DFT results

Task: estimate the DFT (LDA) result for Se_P (site 3 of 3) in Al₇N₄P₃ (Cm) (1 in 6) (remark: doubtful: it includes the strain energy of another functional's geometry).
Answer: substitution energy 0.4 eV